DFT results

[r2SCAN] Al at the Σ13 (431)[-111] symmetric tilt grain boundary in fcc Cu, solute coverage of one atom per 0.98 nm² (remark: this method missed its lab check): minimum segregation energy over all sites, relative to a substitutional site in bulk Cu (negative if bound) = -0.17 eV